DFT-r2SCAN gives an O atom (bonded to 3 Ga; 3.03 Å from the defect) at interstitial H (charge -1; as a hydroxyl; nearest metals Ga at 2.4 Å, Ga at 2.4 Å, Ga at 2.9 Å, Ga at 3.3 Å and Ga at 3.4 Å) in amorphous-phase Ga₂O₃ (remark: such values missed their lab check; a learned potential made the glass; metals trap two of the electrons; includes a lasting rearrangement of the glass) a ¹⁷O quadrupole coupling C_Q (eQV_zz/h) of 6.11 MHz and a ηQ of 0.48.
DFT-r2SCAN gives an In atom (bonded to 6 O; 2.09 Å from the defect) at an O vacancy (charge +2; the missing O was bonded to 1 In and 2 Ga; nearest metals Ga at 1.9 Å, Ga at 2.1 Å, In at 2.1 Å, In at 3.3 Å and Ga at 3.5 Å) in amorphous In-Ga-Zn-O (In:Ga:Zn = 3:2:1) (remark: not checked against measurements; a learned potential made the glass; includes a lasting rearrangement of the glass; without the cell's charged background, about 0.2 eV higher per unit of positive charge; with the core hole its sign may differ) an initial-state ΔBE(In 1s) vs. the In mean in the defect-free film of 0.85 eV and an initial-state ΔBE(In 1s) vs. the same atom without the defect of 0.45 eV.
r2SCAN+rVV10 predicts that the reaction O-H* + O-Al(OH)2* → (O)2Al(OH)* + H2O (condensation; following O-H* + AlMe3 → O-AlMe2* + CH4 and then O-AlMe2* + H2O → O-AlMe(OH)* + CH4 and then O-AlMe(OH)* + H2O → O-Al(OH)2* + CH4; the grafted Al is bonded to one O and one OH of the surface) on hydroxylated α-Al2O3(0001), with 15.3 bridging OH per nm² (1.37 nm² cell) has a vacuum-aligned highest occupied eigenvalue of the initial slab of -5.74 eV, an energy of the slab's lowest unoccupied state relative to the vacuum level before reaction of -0.69 eV and a transition-state shift in the cell's outward dipole with respect to the surface before the reaction step of -0.31 e Å.
rev-vdW-DF2 predicts that SiHI₂(ads) on Mo₃Si(110) (Si-term., 3.7 N(CH₃)₂/nm² preadsorbed) (A = 1.35 nm²) (remark: this method missed its lab check on clean surfaces; the layer rearranges into a higher form than its reference, and a lower one may exist; the search may have missed a lower arrangement of the layer) has an energy of formation from HI(g), SiH₄(g) and H₂(g) of -2.57 eV.
DFT-r2SCAN predicts that an Y substitutional on La adjacent to a Hf substitutional on La in A-type La₂O₃ (lowest-energy configuration for each charge state) (remark: the supercell may bias an open shell's anisotropy; not checked against measurements) has a P_min (q = 0), lowest principal value of the elastic dipole tensor Pij (P > 0 for expansion) of -12.4 eV, an intermediate principal elastic dipole component, charge 0 (sign convention: positive = expansive) of -8.2 eV and a maximum eigenvalue of the elastic dipole tensor Pij for q = 0 (positive = expansive) of -0.8 eV.
LC-ωPBE-D3(BJ)/SMD//B3LYP-D4 predicts that Si–N bond cleavage by F⁻ in the silicon nitride cluster model Si(OH)₃-NHSiH₃ in aqueous solution (2 additional explicit H₂O, etchant at 1 mol L⁻¹, associative reaction path) (remark: this method missed its lab check; ωB97M-V's Si-N barriers are far below those from measured etch rates) has a ΔG‡ at 25 °C (maximum rise in G from the reactants or any prior minimum) of 55.2 kJ/mol and a log10 of the reaction rate per bond in 1/s from the Eyring equation at 25 °C with 1 M etchant of 3.1.
r2SCAN+rVV10 gives the reaction SiH2Cl2 → SiH2Cl* + Cl* (dissociative adsorption) on clean anatase-TiO₂(101) (simulation cell of area 1.16 nm²) (remark: other bonds change too) a zero-point vibrational energy (ZPVE) correction to the barrier from the adsorbed state of -0.01 eV, a zero-point energy correction to the transition-state energy relative to the separated reactants of 0.01 eV and a ZPE correction to ΔEr, separated reactants → product of 0.03 eV.
DFT-r2SCAN predicts that an O atom (bonded to 4 In; 3.81 Å from the defect) at interstitial H (charge -1; as a hydroxyl; nearest metals Ga at 2.3 Å, In at 2.5 Å, In at 2.5 Å, In at 2.8 Å and Ga at 3.1 Å) in non-crystalline In-Ga oxide of metal composition In:Ga = 1:2 (remark: such values missed their lab check; a learned potential made the glass; metals trap two of the electrons, and in HSE06 such forms are almost never as stable as charge +1; includes a lasting rearrangement of the glass) has a ¹⁷O quadrupole coupling C_Q (eQV_zz/h) of -2.82 MHz and a ηQ of 0.66.
DFT-HSE06 predicts that threefold-coordinated Si atom bonded to two Si and one O, close to the HfO₂/Si(001) interface (0.4 Å into the Si from interface 1, the upper (001) face of Si against HfO2, total charge 0, reaction: Si• + HCl → Si-Cl + H) (remark: one path at one site in one model; the released atom ends up bonded, not free; an end point may not be fully relaxed; the path dips below its end; the products have a lower arrangement; not checked against measurements) has a final-state energy, EFS, with the bare neutral dangling bond and HCl in the gas phase as the energy zero of 0.40 eV.
LAK on r2SCAN geometries predicts that an In atom (bonded to 6 O; 3.29 Å from the defect) at interstitial H (charge -1; as H on metal; nearest metals In at 1.9 Å, In at 2.0 Å, In at 2.9 Å, In at 3.1 Å and In at 3.3 Å) in non-crystalline In-Zn oxide of metal composition In:Zn = 5:1 (remark: such values missed their lab check, which had only other elements; a learned potential made the glass; usually not the lowest form at this charge; includes a lasting rearrangement of the glass) has an indium-115 quadrupolar coupling C_Q of -128 MHz.
harmonic transition-state theory on r2SCAN+rVV10//rev-vdW-DF2 predicts that bond scission in Mo(CH₂CHCH₂)₄* to give Mo(CH₂CHCH₂)₃* and CH₂CHCH₂* on Mo(110) with a pre-existing NH adlayer of density 9.1 nm⁻² (A = 1.75 nm²) (remark: the same calculation in rev-vdW-DF2 missed its lab check on clean surfaces' barriers; the layer rearranges into a higher form than its reference, and a lower one may exist; the layer has a lower arrangement that the search missed; may be too fast, as any rise to the separated fragments isn't counted) has a log10 of the forward rate constant in s⁻¹ at 200 °C of 7.6, a log10 of the forward rate constant in s⁻¹ at 300 °C of 8.7 and a log10 of the forward rate constant in s⁻¹ at 400 °C of 9.4.
RPBE predicts that VN (space group Fm-3m) (in shear on (110) along [1-10], other stresses relaxed) (remark: not checked against measurements; in r2SCAN the structure is unstable, or nearly so, even before it's strained; earlier instabilities weren't tested) has an engineering shear strain γ at the ideal shear strength of 21 %.
r2SCAN ΔSCF on r2SCAN+rVV10 geometries gives a Cl atom (bonded to Zn of the surface) of the adsorbed product of the step O-SnCl3* + H2O → O-SnCl2(OH)* + HCl (earlier: SnCl4 binds at O-H and loses Cl as HCl) on hydroxyl-terminated wurtzite ZnO(0001) with bridging OH at a surface density of 5.6 nm⁻² (surface coverage 0.92 nm⁻²) (remark: its lab check passed, but had no case like this; the slab has an unscreened polarization field; the slab's own field lowers the top's lines by roughly 0.2 eV against the substrate's; the product may have lower forms) a Cl 2p3/2 binding energy (referenced to the vacuum level of the adsorbate-free surface, calibrated to one measured line) of 201.47 eV.
r2SCAN+rVV10 predicts that the etch step (*Ge)2(*GeBr)GeBr + Br(g) → Ge-Br-Ge, with the radical bridging the two atoms whose bond has parted (Br• breaking the Ge-Ge dimer bond) on dimer-reconstructed Ge(100)-(2×1) surface with each dimer atom capped by one Br (cell area 1.28 nm²) (remark: the saddle may be that of another motion) has a ΔZPE from the path's initial state to the transition state of 0.00 eV.
DFT-r2SCAN gives an N atom (bonded to 6 Ti at 2.13 to 2.17 Å; 3.0 Å from the defect's centre; 3.5 Å into the electrode from the electrode's outer plane that the polarization points away from) at an N vacancy (3.5 Å into the electrode from the electrode's outer plane that the polarization points towards) in a stack of orthorhombic Hf₀.₅Zr₀.₅O₂ slab between the (111) surfaces of two TiN electrodes, with a further 5.6 O atoms per square nanometre (remark: one small model of the interface; the oxide has a head-to-head domain wall) a ground-state atoms-in-molecules (AIM) charge on N of -1.84 e.
HSE06 on r2SCAN+rVV10 geometries gives rock salt Al0.67Sc0.33N with Ca on 8.33% of the cation sites and Hf on 8.33% of the cation sites (stress-free, one quasi-random Al24Sc16Hf4Ca4N48 cell) (remark: not checked against measurements) an E_VBM − E_VBM(wurtzite), aligned at the anions of 0.84 eV and a conduction band minimum relative to that of the wurtzite phase, anion-aligned of -0.95 eV.
r2SCAN ΔSCF on r2SCAN+rVV10 geometries gives a surface Hf atom (bonded to 6 O, and to N of the adsorbate; 1.2 Å below the adsorbate-free surface's top heavy atom) beside intact adsorbed NF3 on hydroxylated monoclinic HfO₂(001) surface (7.6 bridging OH/nm²) (surface coverage 0.95 nm⁻²) (remark: its lab check passed, but had no case like this; its calibration, in a metal, may not carry over; at best metastable, as a reacted form is lower; less sure for a transition metal in a compound) a Hf 4f7/2 binding energy (referenced to the vacuum level of the adsorbate-free surface, calibrated to one measured line) of 21.42 eV.
harmonic transition-state theory on r2SCAN+rVV10//rev-vdW-DF2 predicts that the reaction AlH(hfac)* → Al(hfac)* + H* on Al/Cu-terminated η2-CuAl(001) (axes b < c < a) (hfac: hexafluoroacetylacetonate) (remark: the same calculation in rev-vdW-DF2 missed its lab check on barriers) has a log10 of the forward rate constant in s⁻¹ at 200 °C of 1.2, a log10 of the forward rate constant in s⁻¹ at 300 °C of 3.4, a log10 of the forward rate constant in s⁻¹ at 400 °C of 4.9 and a log10 of the reverse rate constant in s⁻¹ at 300 °C, per site at unit coverages of 9.4.
optB88-vdW//rev-vdW-DF2 predicts that an adlayer of chd on Al/Ru-terminated RuAl(110) (1.77 nm² cell, chd: 1,3-cyclohexadiene) (remark: not checked against measurements) has an integral adsorption energy per adsorbate at 0.6 nm⁻² (negative if bound) of -2.00 eV, an integral adsorption energy per adsorbate at 1.1 nm⁻² (negative if bound) of -2.04 eV, an integral adsorption energy per adsorbate at 1.7 nm⁻² (negative if bound) of -2.04 eV, an integral adsorption energy per adsorbate at 2.3 nm⁻² (negative if bound) of -2.06 eV, an integral adsorption energy per adsorbate at 3.4 nm⁻² (negative if bound) of -1.39 eV and an integral adsorption energy per adsorbate at 3.9 nm⁻² (negative if bound) of -1.21 eV.
PBEsol ΔSCF on r2SCAN+rVV10 geometries predicts that a surface Co atom (bonded to 9 Co, and to C of the adsorbate; 0.1 Å above the adsorbate-free surface's top heavy atom; one of 3 alike) beside reacted ZnMe2 (split into CH3Zn (on Co) and CH3 (on Co)) on bare (0001)-oriented cobalt surface (surface coverage 1.19 nm⁻²) (remark: its lab check passed, but had no case like this; other products may be lower; about the mean of a spin-split line) has a binding energy offset of the cobalt 2p3/2 photoemission peak from the substrate's own peak of -0.14 eV.
r2SCAN+rVV10 predicts that the reaction ZnEt2 → ZnEt* + Et* (dissociative adsorption) on bare Cu(110) facet (surface supercell of 1.08 nm²) (remark: this method missed its lab check on barriers) has a ΔE‡ (from the adsorbed state) of 0.17 eV, a ΔE‡ measured from the infinitely separated reactants of -1.86 eV and an Ea,rev of 0.28 eV.
DFT-r2SCAN gives Re on Ta's site in ferroelectric LiTaO3 (space group R3c) a net atomic charge of Re from Bader analysis, defect charge state +2 of 3.15 e, a net atomic charge of Re from Bader analysis, defect charge state +1 of 2.91 e, a net atomic charge of Re from Bader analysis, defect charge state 0 of 2.63 e, a net atomic charge of Re from Bader analysis, defect charge state -1 of 2.34 e, a net atomic charge of Re from Bader analysis, defect charge state -2 of 2.13 e and a net atomic charge of Re from Bader analysis, defect charge state -4 of 1.83 e.
LC-ωPBE-D3(BJ)/SMD//B3LYP-D4 predicts that the aqueous reaction NH2OH + SiH(GeH3)3 → SiH(GeH3)2(ONH2) + GeH4 (undissociated molecules at 1 mol/L in pure water, no explicit solvent) (remark: checked against only a few measurements) has a ΔrG(25 °C) of -31.5 kJ/mol.
DFT-r2SCAN predicts that an In atom (bonded to 6 O; 2.78 Å from the defect) at interstitial H (charge -1; as a hydroxyl; nearest metals Ga at 2.3 Å, Zn at 2.4 Å, Zn at 2.7 Å, In at 2.8 Å and Ga at 2.8 Å) in amorphous In-Ga-Zn-O (In:Ga:Zn = 1:3:2) (remark: such values missed their lab check, which had only other elements; a learned potential made the glass; metals trap two of the electrons, and in HSE06 such forms are almost never as stable as charge +1; includes a lasting rearrangement of the glass) has an indium-115 quadrupolar coupling C_Q of 213 MHz and a ηQ of 0.62.
r2SCAN+rVV10 gives a surface O atom (bonded to H and 2 Zr; donating an H bond to I; 0.1 Å above the adsorbate-free surface's top heavy atom) beside reacted HI (split into I (on Zr) and H (on O)) on clean monoclinic ZrO₂(-111) surface (surface coverage 0.75 nm⁻²) (remark: other products may be lower) a r(O-H) of 0.97 angstrom, a distance from O to its nearest bonded Zr neighbour of 2.17 angstrom, a d_max(O–Zr) of 2.19 angstrom and a hydrogen-bond distance from the donated H to the I acceptor of 2.89 angstrom.
HSE06 on r2SCAN geometries gives an O atom (bonded to 2 In and 1 Ga; 3.97 Å from the defect) at interstitial H (charge -1; as a hydroxyl; nearest metals Ga at 2.3 Å, Ga at 2.5 Å, In at 2.6 Å, Ga at 2.6 Å and In at 2.9 Å) in non-crystalline In-Ga oxide of metal composition In:Ga = 1:1 (remark: such values missed their lab check; a learned potential made the glass; metals trap two of the electrons, and in HSE06 such forms are almost never as stable as charge +1; includes a lasting rearrangement of the glass) a ¹⁷O quadrupole coupling C_Q (eQV_zz/h) of 7.28 MHz.
PBEsol on r2SCAN+rVV10 geometries gives a vacuum-separated Hf₀.₅Zr₀.₅O₂ (001) slab containing 6 cation planes and constructed from the non-centrosymmetric orthorhombic structure (space group Pca2_1) (polar axis c, Hf and Zr in alternate planes, with 1 × (O replaced by N on the positive face and O replaced by F on the negative face) per 26 Å² cell) (remark: not checked against measurements; rough, as the bare film leaves this phase) an energy change from the bare film (per pair of charges put on the faces, taking up HF and NH3 and giving off H2O, negative if favorable) of 2.311 eV.
r2SCAN-D4/SMD//B3LYP-D4 predicts that the aqueous cleavage of the Si-O bond of SiF-O at a corner of the cube Si8O12, whose other corners bear H (a cluster model of SiO2) by acid hydrolysis with H3O⁺ (3 additional explicit H₂O, etchant at 1 mol L⁻¹, associative reaction path) (remark: this method missed its lab check; probably too high, as the hydronium must stay beside the bond) has a ΔG‡ at 25 °C (maximum rise in G from the reactants or any prior minimum) of 102.3 kJ/mol and a log10 of the reaction rate per bond in 1/s from the Eyring equation at 25 °C with 1 M etchant of -5.1.
RPBE//rev-vdW-DF2 gives the reaction Ir(EtCp)(cod)* + O* → Ir(cyclo[C(CHCH3)CHCHCHCH])(cod)* + OH* on Ir(211) (cod: 1,5-cyclooctadiene) (remark: an adsorbate's ring lies on the surface, and has nearly left its metal; a lower path, on which other bonds change too, may exist; the barrier may be far too high, as the path may not begin at the reactant's lowest pose) an Ea relative to separately adsorbed reactants of 1.60 eV.
PBEsol on r2SCAN+rVV10 geometries gives a shorted capacitor of wurtzite AlN (0001) between Ti-ended TiN(111) electrodes (8 cation planes thick, rock-salt TiN strained to fit the film, abrupt single-domain model, with 1/3 N removed for each outermost cation at its top interface) (remark: not checked against measurements; sensitive to spin; such voltages were far off in lab checks, mostly with the wrong sign) a (φn^top − φn^bottom)/e at zero displacement field of -0.75 V.
DFT-PBEsol gives a S monovacancy adjacent to a N substitutional on S in 2H-MoS₂ (2H polytype, at the measured lattice, charge -1, C3v symmetry, local vibrational mode: the 2nd highest of 2) (remark: may lie within the host's longitudinal optical band) a harmonic vibrational frequency of 478 1/cm.
PBEsol on HSE06 geometries predicts that a S substitutional on N adjacent to a Fe substitutional on Ga in wurtzite GaN (space group P6₃mc) (charge +1, spin 5/2, about C3v symmetry, nucleus: Ga with 3 N at 1.91 Å and 1 S at 2.26 Å, 3.75 Å from the atom with the most spin, mean of 3 alike) (remark: the isotropic part lacks core polarization) has a ⁶⁹Ga isotropic hyperfine coupling of -1.61 MHz and an axial hyperfine coupling constant b of ⁶⁹Ga (with A∥ = a + 2b) of 0.80 MHz.